We ran r2SCAN on Ga₃Au₂Ca₂ in #12 and found that its Vzz(Ca) is -1.28 ×10²¹ V/m², its calcium electric field gradient (EFG) asymmetry parameter is 0.80, its magnitude of e²qQ/h at the Ca site is 1.27 MHz and its highest Ca NQR frequency is 0.253 MHz.
When UCa₂Tl₂S₆ in #12 is calculated with r²SCAN+rVV10, the Vzz(U) is 5.16 ×10²¹ V/m² and the uranium electric field gradient (EFG) asymmetry parameter is 0.44.
We ran r²SCAN+rVV10 on C₁₁H₁₀O₃N₂S in #8 and found that its Vzz(S) is 15.2 ×10²¹ V/m², its sulfur electric field gradient (EFG) asymmetry parameter is 0.37, its magnitude of e²qQ/h at the S site is 25.4 MHz and its highest S NQR frequency is 13.0 MHz.
When NbRbOBr₂Cl₂ in #5 is calculated with r²SCAN+rVV10, the Vzz(Rb) is 2.40 ×10²¹ V/m², the rubidium electric field gradient (EFG) asymmetry parameter is 0.51, the magnitude of e²qQ/h at the Rb site is 7.73 MHz, the highest Rb NQR frequency is 4.03 MHz, the Vzz(Nb) is -11.9 ×10²¹ V/m² and the niobium electric field gradient (EFG) asymmetry parameter is 0.53.
We ran r2SCAN on Ba3Cu2Au4 in C2/m and found that its Vzz(Cu) is 5.80 ×10²¹ V/m², its copper electric field gradient (EFG) asymmetry parameter is 0.07, its magnitude of e²qQ/h at the Cu site is 30.8 MHz and its highest Cu NQR frequency is 15.4 MHz.
We ran r2SCAN on AlZn₃Sr₂Si₄ in #115 and found that its Vzz(Sr) is 1.82 ×10²¹ V/m², its strontium electric field gradient (EFG) asymmetry parameter is 0.17, its magnitude of e²qQ/h at the Sr site is 13.4 MHz, its highest Sr NQR frequency is 2.23 MHz, its Vzz(Al) is -1.35 ×10²¹ V/m² and its aluminum electric field gradient (EFG) asymmetry parameter is 0.00.
When Rh₆NbTi₅ in #71 is calculated with r2SCAN, the Vzz(Nb) is 4.86 ×10²¹ V/m², the niobium electric field gradient (EFG) asymmetry parameter is 0.64, the magnitude of e²qQ/h at the Nb site is 37.6 MHz and the highest Nb NQR frequency is 6.05 MHz.
When PtCoP in #129 is calculated with r2SCAN, the Vzz(Co) is -2.11 ×10²¹ V/m², the cobalt electric field gradient (EFG) asymmetry parameter is 0.00, the magnitude of e²qQ/h at the Co site is 21.4 MHz, the highest Co NQR frequency is 4.59 MHz, the Vzz(P) is -1.65 ×10²¹ V/m² and the phosphorus electric field gradient (EFG) asymmetry parameter is 0.00.